DFT results

* alpha-quartz SiO2 (P3221), Sn on Si's site next to interstitial Na, charge 0, spin 1/2, about C1 symmetry, nucleus: Sn with 4 O at 1.99 to 2.05 Å, part of the defect and with the most spin: r²SCAN on HSE06 geometries integrated spin magnetization in the atom's Voronoi volume 0.491 electrons
* monoclinic HfO$_2$ (P2$_1$/c), S–Ta defect pair (SO–TaHf), charge 0, spin 1/2, on the O site with 3 Hf at a mean 2.08 Å, about C1 symmetry, nucleus: Ta with 6 O at 2.08 to 2.21 Å and 1 S at 2.32 Å, part of the defect and with the most spin: DD-PBE0 on HSE06 geometries integrated spin magnetization in the atom's Voronoi volume 0.657 electrons
* hexagonal La$_2$O$_3$ (P-3m1), N–N defect pair (NO–NO), charge +2, spin 1, on the O site with 6 La at a mean 2.73 Å and the O site with 4 La at a mean 2.39 Å, about Cs symmetry, nucleus: La with 6 O at 2.32 to 2.83 Å and 2 N at 2.61 to 2.93 Å, 2.93 Å from the atom with the most spin: HSE integrated spin magnetization in the atom's Voronoi volume 0.032 electrons, spin-up minus spin-down p occupation in the atom's PAW sphere 0.003 electrons, d-orbital spin population in the atom's PAW sphere 0.012 electrons, f component of the site's PAW-sphere spin magnetisation 0.008 electrons
* 4H-SiC, Si-site Re (ReSi), 4H polytype, charge +2, spin 1/2, on the quasi-cubic site of Si, about C1 symmetry, nucleus: Re with 4 C at 1.94 to 1.95 Å, part of the defect and with the most spin: PBEsol on HSE06 geometries integrated spin magnetization in the atom's Voronoi volume 0.599 electrons
* wurtzite AlN (P6$_3$mc), Hf–Y defect pair (HfAl–YAl), charge 0, spin 1/2, about C1 symmetry, nucleus: Hf with 4 N at 2.02 to 2.10 Å, part of the defect and with the most spin: HSE integrated spin magnetization in the atom's Voronoi volume 0.312 electrons, s-orbital spin population in the atom's PAW sphere 0.004 electrons, spin-up minus spin-down p occupation in the atom's PAW sphere 0.015 electrons, d-orbital spin population in the atom's PAW sphere 0.165 electrons
* β-Si$_3$N$_4$ (P6$_3$/m), B–Ti defect pair (BSi–TiSi), charge 0, spin 1/2, about Cs symmetry, nucleus: Si with 4 N at 1.73 to 1.76 Å, 3.21 Å from the atom with the most spin, mean of 2 alike: PBEsol on HSE06 geometries integrated spin magnetization in the atom's Voronoi volume 0.002 electrons
* sinoite (Si$_2$N$_2$O), Si-site Cr (CrSi), charge 0, spin 1, about C1 symmetry, nucleus: Si with 1 O at 1.62 Å and 3 N at 1.71 to 1.73 Å, 2.98 Å from the atom with the most spin, mean of 3 alike: DD-PBE0 on HSE06 geometries integrated spin magnetization in the atom's Voronoi volume 0.007 electrons
* cubic Y$_2$O$_3$ (Ia-3), Y-site Cu (CuY), charge -1, spin 1/2, on the Y site with 6 O at a mean 2.28 Å, about C1 symmetry, nucleus: Y with 6 O at 2.24 to 2.37 Å, 4.06 Å from the atom with the most spin: HSE integrated spin magnetization in the atom's Voronoi volume 0.003 electrons, spin-up minus spin-down p occupation in the atom's PAW sphere 0.001 electrons, d-orbital spin population in the atom's PAW sphere 0.003 electrons
* ordered Hf$_{0.5}$Zr$_{0.5}$O$_2$ (Pc), Ta–H defect pair ($\mathrm{Ta_{Hf}}$–$\mathrm{H_{i}}$), polar orthorhombic phase, Hf and Zr in alternate (001) planes, charge +1, spin 1/2, about C1 symmetry, nucleus: Zr with 7 O at 2.04 to 2.25 Å, 3.46 Å from the atom with the most spin: PBEsol on HSE06 geometries (remark: this charge is never the stable one) integrated spin magnetization in the atom's Voronoi volume 0.021 electrons
* diamond-cubic Ge (Fd-3m), interstitial Mn, at the measured lattice, charge +1, spin 2, about C3v symmetry, nucleus: Ge with 4 Ge at 2.43 to 2.51 Å and 1 Mn at 2.59 Å, 2.59 Å from the atom with the most spin, mean of 3 alike: HSE integrated spin magnetization in the atom's Voronoi volume 0.016 electrons, s-orbital spin population in the atom's PAW sphere -0.002 electrons, spin-up minus spin-down p occupation in the atom's PAW sphere 0.004 electrons, d-orbital spin population in the atom's PAW sphere 0.003 electrons
* monoclinic ZrO$_2$ (P2$_1$/c), Cl–Hf defect pair (ClO–HfZr), charge 0, spin 1/2, on the O site with 3 Zr at a mean 2.09 Å, about C1 symmetry, nucleus: Hf with 6 O at 2.03 to 2.34 Å and 1 Cl at 2.42 Å, part of the defect, 4.63 Å from the atom with the most spin: PBEsol on HSE06 geometries integrated spin magnetization in the atom's Voronoi volume 0.001 electrons
* diamond cubic Si (Fd-3m), defect pair of substitutional Au and an interstitial vanadium atom, charge 0, spin 1, about C3v symmetry, nucleus: Si with 4 Si at 2.36 to 2.42 Å and 1 V at 2.74 Å, 2.74 Å from the atom with the most spin, mean of 3 alike: DD-PBE0 on HSE06 geometries integrated spin magnetization in the atom's Voronoi volume 0.073 electrons
* alpha-Al$_2$O$_3$, Al-site Os (OsAl), charge 0, spin 1/2, about C3 symmetry, nucleus: Os with 6 O at 2.02 to 2.04 Å, part of the defect and with the most spin: HSE integrated spin magnetization in the atom's Voronoi volume 0.785 electrons, s-orbital spin population in the atom's PAW sphere 0.039 electrons, spin-up minus spin-down p occupation in the atom's PAW sphere 0.006 electrons, d-orbital spin population in the atom's PAW sphere 0.770 electrons, f component of the site's PAW-sphere spin magnetisation -0.004 electrons
* zincblende GaP (F-43m), S–vacancy defect pair (SP–VGa), charge 0, spin 1, about C3v symmetry, nucleus: Ga with 4 P at 2.36 Å, 4.59 Å from the atom with the most spin, mean of 6 alike: r²SCAN on HSE06 geometries integrated spin magnetization in the atom's Voronoi volume -0.001 electrons
* diamond (C), Mg–Si defect pair (MgC–SiC), charge +1, spin 1/2, about Cs symmetry, nucleus: Si with 3 C at 1.82 Å and 1 Mg at 2.23 Å, part of the defect, 2.38 Å from the atom with the most spin: HSE (remark: probably depends on the cell's size) integrated spin magnetization in the atom's Voronoi volume -0.004 electrons, s-orbital spin population in the atom's PAW sphere -0.005 electrons, spin-up minus spin-down p occupation in the atom's PAW sphere -0.014 electrons, d-orbital spin population in the atom's PAW sphere 0.021 electrons
* monoclinic Ga$_2$O$_3$, F–Li defect pair (FO–LiGa), charge +1, spin 1, on the Ga site with 4 O at a mean 1.84 Å and the O site with 3 Ga at a mean 1.91 Å, about Cs symmetry, nucleus: Ga with 4 O at 1.82 to 1.89 Å, 1.89 Å from the atom with the most spin, mean of 2 alike: r²SCAN on HSE06 geometries integrated spin magnetization in the atom's Voronoi volume -0.007 electrons
* zincblende GaAs (F-43m), As–Be defect pair (AsGa–BeGa), charge 0, spin 1/2, about Cs symmetry, nucleus: Ga with 4 As at 2.45 to 2.46 Å, 10.14 Å from the atom with the most spin: r²SCAN on HSE06 geometries integrated spin magnetization in the atom's Voronoi volume 0.011 electrons
* zincblende Si$_{0.5}$Ge$_{0.5}$, interstitial Cr atom ($\mathrm{Cr_{i}}$), an ordered alloy, charge +1, spin 5/2, about Td symmetry, nucleus: Si with 4 Ge at 2.39 to 2.47 Å and 1 Cr at 2.51 Å, 2.51 Å from the atom with the most spin, mean of 4 alike: r²SCAN on HSE06 geometries integrated spin magnetization in the atom's Voronoi volume 0.089 electrons